DFT results

formula & space group & functional & crystallographic density D_x [g/cm3] & mean nearest-neighbor separation [angstrom] & a-axis length [angstrom] & b [angstrom] & c lattice constant [angstrom] & angle between the a and c axes of the conventional cell [°] \\
\hline
Hf3TiSe8 & C2/m & r2SCAN & 6.883 & 2.584 & 11.90 & 7.518 & 6.555 & 90.23 \\